First-principles data

Q: What does PBEsol give for triuranium octaoxide (U₃O₈) (Cmmm, no. 65) (biaxially strained by +0.75% in the (010) plane) (remark: doubtful)?
A: The D(E) averaged from about 0.4 eV below to about 0.4 eV above E_F is 0.916 states/eV per atom and the spin polarization ratio near the Fermi energy is 70.58 %.

Task: estimate the r2SCAN result for Ni₄Cu₅Sn₃ (P3m1, no. 156).
Answer: D(E) averaged from about 0.4 eV below to about 0.4 eV above E_F 0.445 states/eV per atom

Task: estimate the rev-vdW-DF2 result for Cu₄AlInS₆ (Cm, no. 8) (+1% uniaxial strain parallel to [001]).
Answer: D(E) averaged from about 0.4 eV below to about 0.4 eV above E_F 0.526 states/eV per atom

Task: estimate the TPSS result for Ce₂CoIr₃B₄C₂ (C222, no. 21) (remark: doubtful: the average over energy may be far from the value at the Fermi level itself, and can even change the other way).
Answer: D(E) averaged from about 0.4 eV below to about 0.4 eV above E_F 1.013 states/eV per atom

Task: estimate the MS0 result for VCo3 (P63/mmc) (+3% biaxial strain in the (0001) plane, other dimensions held).
Answer: D(E) averaged from about 0.4 eV below to about 0.4 eV above E_F 0.675 states/eV per atom

Task: estimate the HSE06 result for Zr₆CN₄O (C2, no. 5) (biaxially strained by -3% in the (001) plane).
Answer: D(E) averaged from about 0.4 eV below to about 0.4 eV above E_F 0.240 states/eV per atom, strain energy 33.56 meV/atom and mean biaxial stress (tension positive) -15.09 GPa

Task: estimate the r2SCAN result for RuCu3Al8 (C222) (+3.6% biaxial strain in the (010) plane, other dimensions held).
Answer: D(E) averaged from about 0.4 eV below to about 0.4 eV above E_F 0.401 states/eV per atom and mean biaxial stress (tension positive) 7.472 GPa

Q: What does PBEsol give for Cd2V3O8 (C2/m)?
A: The D(E) averaged from about 0.4 eV below to about 0.4 eV above E_F is 0.501 states/eV per atom, the spin polarization ratio near the Fermi energy is 75.62 % and the highest spin moment of any atom is 0.975 μ_B.

Q: What does r2SCAN give for ZrTaGaC (P-3m1, no. 164) (ordered, space group P-3m1, 17% unlike pairs)?
A: The D(E) averaged from about 0.4 eV below to about 0.4 eV above E_F is 0.326 states/eV per atom.

Task: estimate the rMS-RPBEl result for Ti₃NbAl₈ (Cm, no. 8).
Answer: D(E) averaged from about 0.4 eV below to about 0.4 eV above E_F 0.425 states/eV per atom

Task: estimate the r2SCAN result for Cr₃Te₄ (R-3, no. 148).
Answer: D(E) averaged from about 0.4 eV below to about 0.4 eV above E_F 0.561 states/eV per atom

Task: estimate the PBEsol+SOC result for LaPt₂Ge₂ (I4/mmm, no. 139).
Answer: D(E) averaged from about 0.4 eV below to about 0.4 eV above E_F 0.637 states/eV per atom

Q: What does r2SCAN give for Nb₈CuNi₃In₁₂ (R-3m, no. 166)?
A: The D(E) averaged from about 0.4 eV below to about 0.4 eV above E_F is 0.498 states/eV per atom.

Q: What does HSE06 give for TaNbB4 (P6/mmm) (remark: doubtful)?
A: The D(E) averaged from about 0.4 eV below to about 0.4 eV above E_F is 0.271 states/eV per atom.

Task: estimate the rMS-RPBEl result for YCrGa5 (P4/mmm) (spins ferromagnetic).
Answer: D(E) averaged from about 0.4 eV below to about 0.4 eV above E_F 0.369 states/eV per atom, spin polarization ratio near the Fermi energy -10.08 % and highest spin moment of any atom 2.939 μ_B

Task: estimate the LDA result for BaCrF₆ (Fm-3m, no. 225) (parallel spins).
Answer: D(E) averaged from about 0.4 eV below to about 0.4 eV above E_F 0.520 states/eV per atom, spin polarization ratio near the Fermi energy 100 % and highest spin moment of any atom 1.567 μ_B

Task: estimate the PBEsol result for Nb₁₂O₂₉ (C2/m, no. 12) (biaxially strained by -1.6% in the (100) plane).
Answer: D(E) averaged from about 0.4 eV below to about 0.4 eV above E_F 0.177 states/eV per atom, strain energy 6.299 meV/atom and mean biaxial stress (tension positive) -4.490 GPa

Task: estimate the r2SCAN result for NiSbO₄ (I4₁md, no. 109).
Answer: D(E) averaged from about 0.4 eV below to about 0.4 eV above E_F 0.123 states/eV per atom, spin polarization ratio near the Fermi energy 93.20 % and highest spin moment of any atom 1.030 μ_B

Q: What does r2SCAN+D3(BJ)-ATM give for CaCu₂O₃ (Pmmn, no. 59)?
A: The D(E) averaged from about 0.4 eV below to about 0.4 eV above E_F is 0.277 states/eV per atom.

Task: estimate the revTPSS result for MnPt9Au2 (P4/mmm).
Answer: D(E) averaged from about 0.4 eV below to about 0.4 eV above E_F 0.916 states/eV per atom, spin polarization ratio near the Fermi energy 5.28 % and highest spin moment of any atom 3.816 μ_B

Q: What does r2SCAN+D3(BJ) give for Ti₂AsPSe₈ (C2/m, no. 12)?
A: The D(E) averaged from about 0.4 eV below to about 0.4 eV above E_F is 0.356 states/eV per atom.

Task: estimate the LAK result for gamma-germanium monotelluride (Pnma, no. 62) (under 2 GPa pressure).
Answer: D(E) averaged from about 0.4 eV below to about 0.4 eV above E_F 0.183 states/eV per atom

Task: estimate the PBEsol result for Nb10Ga7 (P-31m).
Answer: D(E) averaged from about 0.4 eV below to about 0.4 eV above E_F 0.512 states/eV per atom, G_Hill 94.60 GPa, VRH-averaged elastic modulus E 240.3 GPa, elastic stiffness c11 320.3 GPa, elastic stiffness c12 116.2 GPa and elastic stiffness c13 95.98 GPa

Q: What does HSEsol+SOC give for MgZrCoRh (P-42m, no. 111)?
A: The D(E) averaged from about 0.4 eV below to about 0.4 eV above E_F is 0.255 states/eV per atom.